With r2SCAN+rVV10 with HSE06 band edges, we obtain for N substituting for S in monoclinic PtP₂S₆ [C2, no. 5] (4c site (0.24, -0.0, 0.76)) (remark: further charges may be stable) a trap level Et − Ev (0/−) of 1.01 eV and a trap depth Ec − Et (0/−) of 0.90 eV.
Calculations on O substituting for Sb in rhombohedral ordered Ga₀.₅Al₀.₅Sb [R3m, no. 160] (Wyckoff site 3a, x = 0, y = 0, z = 0.12) with r2SCAN+rVV10 with HSE06 band edges (remark: further charges may be stable) yield a trap level Et − Ev (+/−) of 0.49 eV and a trap depth Ec − Et (+/−) of 0.56 eV.
Calculations on Se vacancy in Ag2HgSiSe2S2 [Fmm2] with r2SCAN with HSE06 band edges (remark: further charges may be stable) yield a trap level Et − Ev (2+/0) of 0.31 eV and a trap depth Ec − Et (2+/0) of 0.75 eV.
Calculations on Al substituting for In neighboring Zn substituting for In in bixbyite In₂O₃ [Ia3̄, no. 206] with DFT (r2SCAN) yield a trap level Et − Ev (0/−) of 0.55 eV.
Calculations on interstitial H in cubic BaF2 [Fm-3m] with hybrid DFT (HSE06) yield a trap level Et − Ev (+/−) of 5.74 eV and a trap depth Ec − Et (+/−) of 3.02 eV.
Calculations on Ga substituting for Hf neighboring Y substituting for Zr in monoclinic ordered Hf₀.₅Zr₀.₅O₂ [Pc, no. 7] (compositionally ordered alloy) with hybrid DFT (HSE06) (remark: the host may rearrange around Ga_Hf–Y_Zr(+1)) yield a trap level Et − Ev (+/0) of 0.50 eV and a trap depth Ec − Et (+/0) of 5.08 eV.
Calculations on N substituting for O in L-SbOF with r2SCAN+rVV10 with HSE06 band edges (remark: further charges may be stable) yield a trap level Et − Ev (0/−) of 1.12 eV and a trap depth Ec − Et (0/−) of 3.06 eV.
With r2SCAN with HSE06 band edges, we obtain for a Cu vacancy defect in tetragonal Cu₂InAlS₄ [I4̄, no. 82] (2c site (0, 0.5, 0.25)) a trap level Et − Ev (0/−) of 0.14 eV and a trap depth Ec − Et (0/−) of 1.92 eV.
With r2SCAN with HSE06 band edges, we obtain for an interstitial H atom in zinc blende MgS a trap level Et − Ev (+/−) of 2.52 eV and a trap depth Ec − Et (+/−) of 2.00 eV.
With hybrid DFT (HSE06), we obtain for N substituting for O in orthorhombic CuMgVO₄ [Cmcm, no. 63] (8f site at (0, 0.24, 0.53)) (remark: further charges may be stable) a trap level Et − Ev (0/−) of 0.92 eV and a trap depth Ec − Et (0/−) of 1.72 eV.
Calculations on a W vacancy defect in orthorhombic WO₃ [Pbcm, no. 57] with hybrid DFT (HSE06) (remark: The perfect crystal gains by a distortion that a defect or a carrier set off in the larger supercell, so it is probably unstable at 0 K, and these numbers are for the undistorted form) yield a trap level Et − Ev (2+/+) of 0.62 eV, a trap depth Ec − Et (2+/+) of 2.20 eV, a trap level Et − Ev (−/2−) of 1.67 eV, a trap depth Ec − Et (−/2−) of 1.15 eV, a trap level Et − Ev (2−/6−) of 2.18 eV and a trap depth Ec − Et (2−/6−) of 0.64 eV.
With r2SCAN with HSE06 band edges, we obtain for Sn substituting for Sb in half-Heusler ScNiSb (remark: Its formation energy is below zero at every Fermi level, so either the crystal takes up this defect in bulk, or a competing phase that would limit it isn't listed) a trap level Et − Ev (0/−) of 0.02 eV and a trap depth Ec − Et (0/−) of 0.37 eV.
Calculations on a Te vacancy defect in beta-TeO₃ with hybrid DFT (HSE06) (remark: further charges may be stable) yield a trap level Et − Ev (4+/3+) of 1.36 eV, a trap depth Ec − Et (4+/3+) of 1.57 eV, a trap level Et − Ev (3+/2+) of 1.58 eV, a trap depth Ec − Et (3+/2+) of 1.35 eV, a trap level Et − Ev (2+/+) of 2.06 eV and a trap depth Ec − Et (2+/+) of 0.87 eV.
Calculations on Zn substituting for Ga in 3C-GaP with r2SCAN with HSE06 band edges yield a trap level Et − Ev (0/−) of 0.06 eV and a trap depth Ec − Et (0/−) of 2.21 eV. When GaP (F-43m) is measured, the defect level above the valence band is 69.7 meV (for Zn, acceptor) and the defect level above the valence band is 70 meV, or 0.07 eV (for Zn, acceptor, isolated, approximate).
Calculations on Co substituting for Mg in HT-clinoenstatite MgSiO₃ (at (0, 0.1, 0.25) on a 4e lattice site) with hybrid DFT (HSE06) yield a trap level Et − Ev (+/0) of 1.37 eV, a trap depth Ec − Et (+/0) of 5.21 eV, a trap level Et − Ev (0/−) of 5.98 eV and a trap depth Ec − Et (0/−) of 0.60 eV.
Calculations on C substituting for P in orthorhombic BeSiAsP [I2₁2₁2₁, no. 24] with r2SCAN with HSE06 band edges yield a trap level Et − Ev (0/−) of 0.07 eV and a trap depth Ec − Et (0/−) of 1.46 eV.
With hybrid DFT (HSE06), we obtain for an interstitial H atom in baghdadite (Ca₃ZrSi₂O₉) (remark: further charges may be stable) a trap level Et − Ev (+/−) of 4.30 eV and a trap depth Ec − Et (+/−) of 2.03 eV.
Calculations on Cl on O's site in Rb2Bi2(SeO3)3F2 [Cm] (site 4b at 0.31 0.22 0.04) with r2SCAN with HSE06 band edges (remark: further charges may be stable) yield a trap level Et − Ev (+/0) of 2.04 eV, a trap depth Ec − Et (+/0) of 2.48 eV, a trap level Et − Ev (0/−) of 2.62 eV and a trap depth Ec − Et (0/−) of 1.90 eV.
Calculations on O vacancy in SrCa3Hf4O12 [Pm] (site 1b at 0.09 0.5 0.49) with hybrid DFT (HSE06) (remark: further charges may be stable) yield a trap level Et − Ev (2+/+) of 3.71 eV, a trap depth Ec − Et (2+/+) of 2.36 eV, a trap level Et − Ev (+/0) of 4.53 eV and a trap depth Ec − Et (+/0) of 1.54 eV.
Calculations on Cl on O's site in Cd2BeO3 [Cmc21] (site 8b at 0.14 0.19 0.55) with hybrid DFT (HSE06) (remark: further charges may be stable) yield a trap level Et − Ev (+/0) of 2.12 eV and a trap depth Ec − Et (+/0) of 0.03 eV.
With hybrid DFT (HSE06), we obtain for F substituting for Se in orthorhombic HgCd₂Te₂Se [Cmc2₁, no. 36] a trap level Et − Ev (+/0) of 1.01 eV and a trap depth Ec − Et (+/0) of 0.00 eV.
With hybrid DFT (HSE06), we obtain for a Br vacancy defect in orthorhombic Ba₂AsSe₃Br [Pnma, no. 62] (remark: further charges may be stable) a trap level Et − Ev (+/−) of 2.02 eV and a trap depth Ec − Et (+/−) of 0.57 eV.
With r2SCAN with HSE06 band edges, we obtain for a Dy vacancy defect in tetragonal DyPS₄ [I4₁/acd, no. 142] (Wyckoff site 8a, x = 0, y = 0.25, z = 0.38) (remark: further charges may be stable; 4f levels left out) a trap level Et − Ev (+/−) of 1.18 eV, a trap depth Ec − Et (+/−) of 2.03 eV, a trap level Et − Ev (−/2−) of 1.47 eV, a trap depth Ec − Et (−/2−) of 1.74 eV, a trap level Et − Ev (2−/3−) of 1.53 eV and a trap depth Ec − Et (2−/3−) of 1.68 eV.
Calculations on Ca substituting for Hf neighboring S substituting for O in monoclinic HfO₂ with PBE0 (remark: the host may rearrange around Ca_Hf–S_O(+6); Ca_Hf–S_O(+6) may not be converged; Ca_Hf–S_O(+4) may not be converged) yield a trap level Et − Ev (6+/4+) of 0.77 eV.
With DD-RSH-CAM, we obtain for Ti on Li's site in ferroelectric LiNbO3 [R3c] (remark: further charges may be stable) a trap level Et − Ev (3+/2+) of 3.95 eV, a trap depth Ec − Et (3+/2+) of 2.25 eV, a trap level Et − Ev (2+/+) of 4.95 eV and a trap depth Ec − Et (2+/+) of 1.25 eV.
With DD-RSH-CAM, we obtain for Li substituting for Hg in monoclinic HgZn₂Se₃ [Cc, no. 9] (remark: further charges may be stable) a trap level Et − Ev (+/−) of 0.16 eV and a trap depth Ec − Et (+/−) of 1.72 eV.
Calculations on an interstitial As atom in 2H-WSe₂ with hybrid DFT (HSE06) yield a trap level Et − Ev (2+/0) of 0.11 eV, a trap depth Ec − Et (2+/0) of 1.41 eV and a trap level Et − Ev (0/−) of 0.50 eV.
With hybrid DFT (HSE06), we obtain for S vacancy in Cu2MgSiS4 [Pmn21] (site 2a at 0 0.36 0.89) (remark: further charges may be stable) a trap level Et − Ev (2+/0) of 0.33 eV, a trap depth Ec − Et (2+/0) of 2.74 eV, a trap level Et − Ev (0/−) of 2.31 eV, a trap depth Ec − Et (0/−) of 0.75 eV, a trap level Et − Ev (−/2−) of 2.68 eV and a trap depth Ec − Et (−/2−) of 0.38 eV.
With hybrid DFT (HSE06), we obtain for Mg on Na's site in Na2Ca3B5O8(SO4)2(OH)2Cl [C2/c] a trap level Et − Ev (+/0) of 6.42 eV, a trap depth Ec − Et (+/0) of 1.09 eV, a trap level Et − Ev (0/−) of 6.61 eV and a trap depth Ec − Et (0/−) of 0.90 eV.
With hybrid DFT (HSE06), we obtain for Sn on In's site in YMgInS4 [Imma] a trap level Et − Ev (+/0) of 1.70 eV and a trap depth Ec − Et (+/0) of 0.02 eV.
With hybrid DFT (HSE06), we obtain for Cl substituting for S in orthorhombic Ag₃AsS₄ [Pmn2₁, no. 31] (site 4b, x/a = 0.23, y/b = 0.66, z/c = 0.58) (remark: further charges may be stable) a trap level Et − Ev (+/−) of 0.94 eV and a trap depth Ec − Et (+/−) of 0.63 eV.
Calculations on O substituting for Sb in orthorhombic ordered Ga₀.₂Al₀.₈Sb [Imm2, no. 44] (4d site at (0, 0.1, 0.75)) with r2SCAN+rVV10 with HSE06 band edges (remark: further charges may be stable) yield a trap level Et − Ev (+/−) of 0.49 eV and a trap depth Ec − Et (+/−) of 1.11 eV.